Calculated properties

Crystal & System & Functional & Remark & Result \\
\hline
the gas-phase ion-pair formation e⁻ + RuEt(CO)2 → RuEt(CO)⁻ + CO⁺ + e⁻ & - & PBE0-D3(BJ)//ωB97X-D3(BJ) & not checked against measurements; a ground state's spin is unsure & thermodynamic threshold energy at 0 K 15.23 eV \\
intermediate of the gas-phase protolysis CoCp2 + HI → CoCpI + CpH & doublet, whose only reacting bonds are the old Co-C and the new H-C & ωB97X-D3(BJ) & - & entropy relative to the separated reactants at 298 K and 1 bar -140.1 J/(mol K); sum of Hirshfeld charges on the atoms of the first reactant 0.58 e; total spin population on the atoms of the first reactant 0.96 \\
near-interface Si dangling bond with two C and one N back-bonds at nitrided SiO2 on 4H-SiC(11-20) & 0.6 Å into the 4H-SiC from interface 1, total charge 0, reaction: Si-F + H2O → Si-OH + HF & HSE06 + transition-state theory with a kT/h prefactor & one path at one site in one model; an end point may not be fully relaxed; more than one step, with one saddle converged; not checked against measurements & log10 of the ZPE-corrected reverse rate constant in s⁻¹ at 125 °C 9.0; log10 of the ZPE-corrected reverse rate constant in s⁻¹ at 400 °C 10.8 \\
loss of I⁺ from gas-phase AsHI⁺ leaving neutral AsH & - & ωB97M-V//ωB97X-D3(BJ) & not checked against measurements & energy of dissociation at 0 K 3.79 eV \\
aminated m-HfO2(001) (3.8 μ-NH2 and 3.8 μ-OH per nm²) & reaction N-H* + SiMe3(NMe2) → N-SiMe3* + HNMe2 (SiMe3(NMe2) = (dimethylamino)trimethylsilane), lateral cell area 1.06 nm², under 10 Pa of gas & transition-state theory on ωB97M-V//r2SCAN+rVV10 & r2SCAN+rVV10 missed its lab check on sticking probabilities; a lower path may exist; the slab has a lower form & Arrhenius activation energy of the reaction from the adsorbed state at 250 °C 1.59 eV; log10 k_fwd (k_fwd in s⁻¹, adsorbed reactant) at 250 °C -4.4; log10(k_rev/s⁻¹) at 250 °C -4.9; base-10 logarithm of the reactive sticking coefficient, 250 °C -15.4 \\
CHCHCHCHCHCH* + O* → CHCHCHCHCHC* + OH* on Rh(111) & - & RPBE//rev-vdW-DF2 & not checked against measurements & reaction energy for separately adsorbed reactants and products 0.18 eV \\
lone molybdenum (Mo) atom on free-standing monolayer h-BN with a six-atom vacancy cluster forming one ring & - & r2SCAN+rVV10 & not checked against measurements; the atom falls into the opening, which then holds it; leaving the opening costs more & activation energy for penetration of the sheet from the site where it lands 0.00 eV \\
the reaction CH3NCH2O* → CH3NCH2* + O* on Cu(111) & - & rev-vdW-DF2 & - & r(C···O) of the scissile bond in the transition structure 1.74 angstrom; modulus of the imaginary harmonic frequency of the transition structure on a rigid slab 354 cm-1; transition-state net Bader charge of the adsorbate -0.97 e; ΔZPE‡ (forward) -0.07 eV \\